When H2S on θ = 0.25 ML O (fcc hollows, 2×2) on Pt(111) (coverage 0.94 per nm², intact) is calculated with r2SCAN+rVV10, the shortest bond from adsorbate S to surface Pt is 2.32 Å and the largest change in S-H bond length on adsorption is 0.014 Å.